Simulation summary

Q: What does PBE+D3(BJ) give for TaPtS3Se (Pm)?
A: The mean spacing of the layers is 5.712 Å.

Q: What does PBE give for ilmenite-type ZnGeO3?
A: The lattice constant a is 5.042 Å, the lattice constant c is 14.06 Å, the density is 5.989 g/cm³, the mean distance to the nearest neighbour is 1.928 Å and the shortest distance between two atoms is 1.906 Å.
Measurements on ZnGeO3 (R-3) find a = 4.957, c = 13.86 Å (ilmenite type, high-pressure phase).

Q: What does r2SCAN give for the (100) surface of Si3Ge2Sn (Imm2) (8.0 Å film, hydrogen-capped)?
A: The calculated band gap is 1.09 eV.

Q: What does WC give for the (110) surface of CsCl-type NiAl (10.1 Å film) (remark: doubtful: it includes the strain energy of another functional's geometry)?
A: The surface energy is 1.77 J/m².

Task: estimate the LDA result for CsCl-type RuSi (Pm-3m) (remark: doubtful).
Answer: density of states within about 0.2 eV of the Fermi level 0.135 states/eV per atom

Q: What does PBEsol give for a free-standing 2D crystal of Cu4SO3 (remark: doubtful: the average over energy may be far from the value at the Fermi level itself, and can even change the other way)?
A: The density of states within about 0.4 eV of the Fermi level is 0.454 states/eV per atom.

Q: What does PBE give for Hf substituting for Nb in TaNb2P3 (P-6m2) (1 in 8)?
A: The substitution energy is 0.00 eV.

Task: estimate the PBEsol result for Sn substituting for Sb (Sn_Sb) in CuPt-ordered InAs0.5Sb0.5 (R3m) (1 in 7).
Answer: density of states within about 0.4 eV of the Fermi level 0.144 states/eV per atom

Task: estimate the PBEsol result for S substituting for As (S_As) (site 2 of 5) in In4Ga2PAs5 (P3m1) (1 in 15).
Answer: substitution energy -0.21 eV

Task: estimate the PBE result for the (100) surface of ordered TiGe0.5Si1.5 (C2) (4.2 Å film).
Answer: surface energy 1.45 J/m²

Q: What does rSCAN give for the (100) surface of HfO2 (Pca21) (10.4 Å film)?
A: The ionization potential is 7.49 eV.

Task: estimate the LDA result for ordered Al0.5In0.5I3O9 (P3).
Answer: hole mass (harmonic mean over directions) 2.696 m_e

Task: estimate the optB88-vdW result for the (11-20) surface of NiFe (P-6m2) (6.2 Å film).
Answer: net moment 1.72 μB per atom

Q: What does PBE give for the (100) surface of TiIrSi2 (Pmn21) (7.8 Å film) (remark: doubtful: it includes the strain energy of another functional's geometry)?
A: The surface energy is 1.26 J/m².

Task: estimate the PBEsol result for neutral antisite Ge on the Si sublattice (Ge_Si) (site 3 of 9) in ordered Ge0.1Si0.9 (R3m) (30-atom cell, Ge-rich).
Answer: defect formation energy 0.06 eV

Q: What does PET-MAD-S 1.6+D3(BJ) (machine-learned potential) give for a free-standing 2D crystal of MgCl2 (Pmma) (3 layers)?
A: The cleavage energy is 0.20 J/m².

Q: What does MACE-MPA-0 (machine-learned potential) give for PtAu (P-6m2)?
A: The energy of formation is 0.06 eV per atom.

Q: What does GFN1-xTB (tight binding) give for InGaAl4P6 (C222)?
A: The longitudinal speed of sound in a polycrystal is 6.279 km/s, the transverse speed of sound in a polycrystal is 3.418 km/s and the elastic Debye temperature is 403.0 K.

Q: What does LDA give for the (111) surface of Mn (Fm-3m) (14.0 Å film) (remark: doubtful)?
A: The work function is 5.33 eV.
When Mn (I-43m) is measured, the work function is 4.14 eV (contact potential).

Q: What does LAK give for a free-standing 2D crystal of BiSbS3 (Cm) (1 layer) (remark: doubtful)?
A: The electron affinity is 4.74 eV.

Q: What does rev-vdW-DF2 give for the (11-20) surface of CaCuP (P63/mmc) (8.1 Å film)?
A: The electron affinity is 3.24 eV.

Task: estimate the LDA result for ilmenite-type MgSnO3 (R-3).
Answer: volume 11.0 Å³ per atom

Task: estimate the PBEsol result for PtVSi (P63/mmc).
Answer: density of states within about 0.2 eV of the Fermi level 0.953 states/eV per atom, spin polarisation near the Fermi level 10.02 % and largest spin moment on one atom 0.368 μB

Task: estimate the PBEsol result for NbMoN2 (P-6m2).
Answer: energy of formation -0.90 eV per atom

Q: What does PBEsol give for ordered Cd0.25Hg0.75Te (P-43m) (remark: doubtful)?
A: The shear modulus (Hill average) is 11.98 GPa, the Young's modulus (Hill average) is 32.82 GPa, the Poisson's ratio (Hill average) is 0.369, the longitudinal speed of sound in a polycrystal is 2.801 km/s, the transverse speed of sound in a polycrystal is 1.276 km/s and the elastic Debye temperature is 131.5 K.

Task: estimate the PBE+D3(BJ) result for the (100) surface of θ-Al2O3 (C2/m) (5.7 Å film).
Answer: ionization potential 7.15 eV

Q: What does PET-OMat-S (machine-learned potential) give for cubic perovskite CsCdBr3?
A: The bulk modulus is 25 GPa.

Task: estimate the HSE06@PBE result for a free-standing 2D crystal of ordered In0.25Ga0.75S (remark: doubtful).
Answer: ionization potential 6.88 eV

Q: What does PBEsol give for PbSnSSe (R3m)?
A: The volume is 25.8 Å³ per atom.

Task: estimate the HSE06 result for the (100) surface of Cd3S2Se (Imm2) (8.4 Å film).
Answer: calculated smallest direct gap 2.547 eV

Q: What does PBEsol give for C substituting for N (site 8 of 8) in Si5GeN8 (Pm) (6.25% C)?
A: The net spin moment of the cell is 1 μB and the largest spin moment on one atom is 0.222 μB.

Task: estimate the PBE result for the (111) surface of auricupride (AuCu3) (8.6 Å film).
Answer: density of states within about 0.2 eV of the Fermi level 0.300 states/eV per atom